Computed values

interstitial O in amorphous InGaZnO4 (at a site where it rests at charge 0 as a peroxide ion, with O bonded to Ga at 1.98 Å, Zn at 2.23 Å, In at 2.25 Å, and O bonded to Ga at 1.97 Å, Zn at 2.43 Å, Fermi level at the conduction band minimum, against ½O2) was studied in HISS (remark: a learned potential made the glass; not checked against measurements, and a related check on crystals missed; one site in one model), where its defect formation energy E^f[X^q] for q = 0 equals 1.12 eV and its defect formation energy E^f[X^q] for q = -2 equals -2.47 eV.

gaseous Co(CH3N(CH2)CH2CH2N(CH3)CH3)Cl2 was studied in ωB97X-D3(BJ) (remark: spin-contaminated), where its total dipole moment equals 9.77 D.

Within transition-state theory on ωB97M-V//r2SCAN+rVV10, the reaction N-H* + Hf(NMe2)4 → N-Hf(NMe2)3* + HNMe2 (Hf(NMe2)4 = tetrakis(dimethylamido)hafnium) at a full inhibitor layer of HCOOH (bound by HCOOH + NH2* → CHO2* + NH3; 4.3 per nm²), less one molecule per cell, on a-Si3N4 slab terminated by NH2 (4.3 nm⁻²) and NH (4.3 nm⁻²) (1.16 nm² cell, gas at 10 Pa) (remark: not checked against measurements; an unconfirmed saddle; its edge-sharing tetrahedra may be unusually reactive; one patch of a glass that a learned potential made; the slab has a lower form; with estimated vibrations) is found to have an Arrhenius activation energy E_a with the adsorbed state as initial state, T = 250 °C of 0.67 eV, a log10 k_fwd (k_fwd in s⁻¹, adsorbed reactant) at 250 °C of 6.6, a log10 of the reverse rate constant in s⁻¹ at 250 °C of 7.9 and a log10 of the reactive uptake coefficient at 250 °C of -4.9.

Within RPBE//rev-vdW-DF2, CHCC on Co/Si-terminated CoSi(100) (remark: the same calculation in rev-vdW-DF2 missed its lab check) is found to have a formation energy referenced to gas-phase CH4 and H2 of 5.70 eV.

The Va_Si–F_C center in 4H-SiC (4H polytype, charge +1, spin 1, on the hexagonal site of Si and the quasi-cubic site of C, about Cs symmetry, nucleus: Si with 4 C at 1.83 to 1.90 Å, 1.83 Å from the atom with the most spin, mean of 2 alike, the higher in isotropic coupling's size of 2 such) was studied in DD-PBE0 on HSE06 geometries (remark: the isotropic part lacks core polarization), where its isotropic hyperfine interaction with the ²⁹Si nucleus equals 10.1 MHz and its ²⁹Si dipolar hyperfine coupling T (A∥ = a_iso + 2T) equals -0.47 MHz.

Within RPBE, the P-doped Σ5 (001) twist grain boundary of fcc Ir (1.35 solute atoms per nm²) (remark: the same calculation in r2SCAN missed its lab check) is found to have a segregation energy at the most stable site, relative to the most stable site in bulk Ir (negative = bound) of -1.45 eV.

Within DFT (r2SCAN), polar orthorhombic (Pca21) ZrO2 with Ca on 3.12% of the cation sites and compensating vacancies on 1.56% of the O sites ((111) film at 0% biaxial strain, one quasi-random Zr31CaO63 cell, uniform polarization reversal through the tetragonal structure) (remark: not checked against measurements) is found to have a polarization reversal barrier of 31.8 meV per formula unit, a ΔE between final and initial polarization states, E_final − E_initial, with dopants kept on their original sites of 13.5 meV per formula unit and a half the switched polarization along c of 46.8 μC cm⁻².

The reaction AlMe3 → AlMe2* + Me* (AlMe3 = trimethylaluminium) at a full inhibitor layer of acetic acid (bound by AcOH → C2H3O2* + ½ H2; 7.4 per nm²) on pristine W(110) (1.48 nm² cell, gas at 10 Pa) was studied in transition-state theory on r2SCAN+rVV10 (remark: not checked against measurements; from a constrained structure, not a true saddle; with estimated vibrations), where its log10 of the pre-exponential factor for the reaction from the adsorbed state in s⁻¹ at 250 °C equals 13.1 and its log10 k_fwd (k_fwd in s⁻¹, adsorbed reactant) at 250 °C equals -41.7.

Within rev-vdW-DF2//r2SCAN+rVV10, WF6 adsorbed on bare monoclinic HfO2(-111) (coverage 0.76 per nm², intact) (remark: not checked against measurements; at best metastable, as a reacted form is lower in r2SCAN+rVV10) is found to have an adsorption energy E_ads (negative = exothermic) of -2.11 eV.

lanthanum-doped wurtzite Al0.67Sc0.33N (8.33% of cation sites) ((0001) film at -3% biaxial strain, one quasi-random Al28Sc16La4N48 cell, single domain) was studied in DFT (LDA) (remark: not checked against measurements), where its 33 component of the piezoelectric stress tensor e equals 1.98 C m⁻², its 31 component of the piezoelectric stress tensor e equals -0.70 C m⁻², its 15 component of the piezoelectric stress tensor e equals -0.76 C m⁻² and its piezoelectric stress constant e31,f of a clamped thin film equals -1.70 C m⁻².

the gas-phase reaction CrO → Cr + O was studied in a collision-limit estimate on PBE0-D3(BJ) (remark: not checked against measurements), where its log₁₀ of the upper-bound high-pressure-limit rate coefficient in s⁻¹ at 200 °C equals -29.1, its log₁₀ of the upper-bound high-pressure-limit rate coefficient in s⁻¹ at 300 °C equals -21.4 and its log₁₀ of the upper-bound high-pressure-limit rate coefficient in s⁻¹ at 400 °C equals -16.0.

the gas-phase electron-impact dissociative ionization ScH3 + e⁻ → H⁺ + ScH2 + 2e⁻ was studied in B2GP-PLYP-D3(BJ)//ωB97X-D3(BJ) (remark: not checked against measurements), where its 0 K thermochemical threshold energy equals 16.52 eV.

electron-impact cracking of WCl2 gas to WCl⁺ + Cl + 2e⁻ was studied in ωB97M-V//ωB97X-D3(BJ) (remark: not checked against measurements; a ground state's spin is unsure), where its 0 K thermochemical threshold energy equals 12.46 eV.

The reaction O-H* + Mo(NMe2)4 → O-Mo(NMe2)3* + HNMe2 (Mo(NMe2)4 = tetrakis(dimethylamido)molybdenum) on amorphous SiO2 surface bearing 4.1 OH groups per nm² (1.45 nm² cell, gas at 10 Pa) was studied in transition-state theory on rev-vdW-DF2//r2SCAN+rVV10 (remark: this method missed its lab check on sticking probabilities; a structure isn't fully relaxed; an upper limit; no saddle was found; one patch of a glass that a learned potential made; the slab has a lower form), where its log10(r_net / s⁻¹) per site at 150 °C, competing reactions neglected equals 4.2, its log10(r_net / s⁻¹) per site at 250 °C, competing reactions neglected equals 4.1, its log10(r_net / s⁻¹) per site at 350 °C, competing reactions neglected equals 4.1 and its log10(r_net / s⁻¹) per site at 450 °C, competing reactions neglected equals 4.0.

the [1-210] symmetric tilt grain boundary with boundary plane (10-14) in hcp Zr was studied in DFT (r2SCAN) (remark: may include another fault beside the boundary; may depend on the cell's size), where its nearest-neighbour Zr–Zr spacing (minimum) equals 2.80 Å.

A surface Ge atom (bonded to H, 2 Ge and Si; level with the surface's top heavy atom) of H-terminated Si0.5Ge0.5(100)-(2×1) (one H per dimer atom) was studied in r2SCAN ΔSCF on r2SCAN+rVV10 geometries (remark: one random arrangement of the alloy; a 3p hole stands in for the 3d one), where its vacuum-referenced Ge 3d5/2 core-level binding energy calibrated against one experimental peak equals 33.85 eV, its Ge 3d5/2 binding energy shift relative to the substrate peak equals 0.22 eV, its Ge 3d5/2 core-level shift excluding final-state screening, relative to the same line of the substrate equals 0.03 eV and its Ge 3d5/2 final-state shift vs. the substrate line equals 0.19 eV.

Within HISS, Ti on Ga's site with added H near the interface of amorphous HfO2 on amorphous InGa3Zn2O8 (3.0 Å into the amorphous InGa3Zn2O8 from interface 1) (remark: one site in one model; includes a wider rearrangement of the stack; not checked against measurements) is found to have a dissociation energy for release of a free H atom, E_F = E_VBM of a-InGa3Zn2O8 of 6.41 eV, a dissociation energy for release of a free H atom, E_F at midgap of a-InGa3Zn2O8 of 4.51 eV and a hydrogen binding energy (positive when bound, relative to the free atom) for E_F at the bottom of the conduction band of amorphous InGa3Zn2O8 of 2.60 eV.

Within r2SCAN+rVV10//rev-vdW-DF2, the reaction Ru(cymene)* → Ru* + cymene* on Ru(10-11) (cymene: p-cymene) (remark: the same calculation in rev-vdW-DF2 missed its lab check; the path may rise further; only an estimate, as no saddle converged) is found to have an E_a from the adsorbed reactant of 1.19 eV.

tetragonal YZnSn2 (space group P4/nmm) (r2SCAN structure) was studied in PBEsol + Boltzmann transport with a constant mean free path (remark: the same calculation in r2SCAN missed its lab check), where its ordinary R_H (B ∥ a, B → 0, 295 K) equals 3.56 ×10⁻¹⁰ m³/C, its low-field ordinary Hall coefficient R_H at 295 K for B ∥ c equals 2.09 ×10⁻¹⁰ m³/C and its low-field ordinary Hall constant at 295 K, averaged over field directions (positive if hole-like) equals 3.07 ×10⁻¹⁰ m³/C.

the surface dissociation step CCN* + * → C2* + N* on Al/Rh-terminated RhAl(110) was studied in harmonic transition-state theory on rev-vdW-DF2 (remark: this method missed its lab check on barriers), where its base-10 logarithm of the forward reaction rate constant in s⁻¹ at 200 °C equals -8.1, its base-10 logarithm of the forward reaction rate constant in s⁻¹ at 300 °C equals -4.5, its base-10 logarithm of the forward reaction rate constant in s⁻¹ at 400 °C equals -2.1 and its log10 of the reverse reaction rate per site in s⁻¹ at unit coverages and 300 °C equals -4.8.

Within r2SCAN+rVV10, the reaction B-C + HF → B-F + H-C of one molecule with one B-C bond in a-SiBCN (8 at.% H, Si28B24N54C8H10 supercell) (at one 1.57 Å bond picked as typical, with the attacked B bonded to 2 N and 1 C, and the leaving C to 2 B and 2 Si at angles of 108°, 113° and 114° to the bond) (remark: this method missed its lab check on reaction energies; the glass is a bond-switching model; this glass's gap and easiest reactions may be those of defects; the molecule splits at another bond first) is found to have a reaction energy relative to the gas-phase molecule and the pristine glass (negative = exothermic) of -1.05 eV.

Within transition-state theory on optB88-vdW//r2SCAN+rVV10, the reaction [C5H6O2]H* + MoO2Cl2 → [C5H6O2]MoOCl2(OH)* at a full inhibitor layer of acetylacetone (enol) (bound by Hacac → C5H7O2* + ½ H2; 2.4 per nm²) on pristine Pt(111) (1.67 nm² cell, gas at 10 Pa) (remark: not checked against measurements; with estimated vibrations) is found to have a log10 k_fwd (k_fwd in s⁻¹, adsorbed reactant) at 400 °C of 7.9.

The point defect Mn_i in polar orthorhombic ZrO2 was studied in DFT (r2SCAN) (remark: a lower state may be missing), where its local magnetic moment on the Mn atom in charge state +1, within its PAW sphere equals 1.88 μ_B and its local magnetic moment on the Mn atom in charge state -2, within its PAW sphere equals 1.63 μ_B.

cleavage of hydrogen from surface-bound CH3O, with HCHO and H both staying adsorbed, on Mo3Si(110) terminated by silicon was studied in RPBE//rev-vdW-DF2, where its E_a from the adsorbed reactant equals 1.35 eV.

the gas-phase dissociative ionization e⁻ + C6H5I → Ph⁺ + I + 2 e⁻ (parent molecule: iodobenzene) was studied in PBE0-D3(BJ)//ωB97X-D3(BJ), where its 0 K thermochemical threshold energy equals 11.10 eV.

the eighth intermediate in the aqueous cleavage of the Si-N bond of Si(NH2)2F-NHSiH3 (a cluster model of silicon nitride) by F⁻ (6 further explicit waters, etchant at 1 mol/L, associative path; at this point: adduct) was studied in ωB97M-V/SMD//B3LYP-D4, where its Si-N WBO (bond to leaving group) equals 0.36, its partial charge on the central Si from IAO population analysis equals 1.80 e, its IAO charge on the leaving N equals -0.93 e and its WBI(Si–O, new bond) equals 0.72.

An O atom (bonded to 1 In and 2 Ga; 2.07 Å from the defect) at interstitial H (charge +1; as a hydroxyl; nearest metals Ga at 2.4 Å, In at 2.4 Å, Zn at 2.5 Å, Ga at 2.6 Å and Ga at 2.9 Å) in a-In–Ga–Zn–O with cation ratio In:Ga:Zn = 2:3:1 was studied in DFT (r2SCAN) (remark: such values missed their lab check; a learned potential made the glass), where its ¹⁷O quadrupole coupling constant (C_Q) equals 4.77 MHz and its asymmetry parameter of the nuclear quadrupole interaction equals 0.58.

Within HSE06 on r2SCAN geometries, an O atom (bonded to 4 In; 3.85 Å from the defect) at interstitial H (charge -1; as a hydroxyl; nearest metals In at 2.6 Å, In at 2.7 Å, In at 2.8 Å, In at 2.9 Å and In at 2.9 Å) in amorphous In-Zn oxide (In:Zn = 5:1) (remark: such values missed their lab check; a learned potential made the glass; it may ionize in a larger cell; metals trap two of the electrons, and in HSE06 such forms are almost never as stable as charge +1; includes a lasting rearrangement of the glass) is found to have a ¹⁷O quadrupole coupling constant (C_Q) of 2.78 MHz.

Within r2SCAN+rVV10//rev-vdW-DF2, the reaction NH3* → NH2* + H* on Mo(110) precovered with 2.3 (Cp) per nm² (1.75 nm² cell) (remark: the same calculation in rev-vdW-DF2 missed its lab check on clean surfaces' barriers) is found to have an E_a from the adsorbed reactant of 0.66 eV and a transition-state energy relative to the separately adsorbed products of 1.77 eV.

The point defect La_Hf in monoclinic HfZrO4 (space group Pc) (polar orthorhombic phase, Hf and Zr in alternate (001) planes, charge 0, spin 1/2, about C1 symmetry, nucleus: Zr with 7 O at 2.05 to 2.23 Å, 3.18 Å from the atom with the most spin) was studied in DD-PBE0 on HSE06 geometries (remark: a lower, rearranged state exists; the defect's images may have set the spin's place; the isotropic part is numerically unsure by about 3 MHz; the isotropic part lacks core polarization), where its ⁹¹Zr Fermi contact term A_iso equals 4.85 MHz.

the reaction SiICH2CHCH2* → SiCH2CHCH2* + I* on Ni-terminated δ-Ni2Si(100) (axes b < a < c) was studied in harmonic transition-state theory on r2SCAN+rVV10//rev-vdW-DF2 (remark: the same calculation in rev-vdW-DF2 missed its lab check on barriers), where its base-10 logarithm of the forward reaction rate constant in s⁻¹ at 200 °C equals 11.4, its base-10 logarithm of the forward reaction rate constant in s⁻¹ at 300 °C equals 11.6, its base-10 logarithm of the forward reaction rate constant in s⁻¹ at 400 °C equals 11.7 and its log10 of the reverse reaction rate per site in s⁻¹ at unit coverages and 300 °C equals 5.7.

the interface between two Si-terminated fluorite NiSi2(111) slabs with 8 interfacial N atoms per nm² (listed from the bottom up, close-packed rows parallel, the two leads twinned) was studied in PBEsol + Landauer transport (remark: the same calculation in r2SCAN missed its lab check on sharp joins of pure metals; an idealized interface; a lower structure may exist), where its Sharvin-corrected specific resistance equals 6.01 fΩ m², its R̄ equals 78.6 % and its area-normalized Landauer conductance equals 0.1307 ×10¹⁵ S/m².